Simulation summary

- alpha-GaN, boron dopant on a gallium site paired with beryllium in an interstitial position, charge state 0, C1 symmetry, close to Cs: RPBE at r2SCAN's lattice minimum B-N bond distance at the defect site 1.441 Å, ⟨d(Be–N)⟩ over 2 N neighbors of the defect Be 1.644 Å